When unstrained NaOH (orthorhombic, Cmcm) is measured, the refractive index is 1.47 (at 589 nm, middle principal value). PBEsol predicts that monoclinic sodium hydroxide ((001)-plane biaxial strain: +2%) has a lowest Γ-point phonon frequency excluding acoustic modes (imaginary reported as negative) of -384.6 cm^-1, a direction-averaged optical dielectric constant of 2.438 and a zero-frequency electronic refractive index (directional average) of 1.561.